Computed values

| compound | symmetry | case | theory | cell length a [Å] | unit-cell edge length c [Å] | theoretical density [g/cc] | average nearest-neighbor distance ⟨dNN⟩ [Å] | shortest Ge–neighbor distance in the first coordination shell [Å] | maximum distance from Ge to its first-shell neighbors [Å] | observed |
|---|---|---|---|---|---|---|---|---|---|---|
| GeS2 | I-42d, #122 | +2% uniaxial strain along [110] | DFT (PBE) | 5.851 | 8.996 | 2.950 | 2.251 | 2.251 | 2.252 | unstrained GeS2 (II, I-42d): a = 5.48, c = 9.14 Å; unstrained GeS2 (orthorhombic, Fdd2): density 2.94 g/cm³ (287 K) |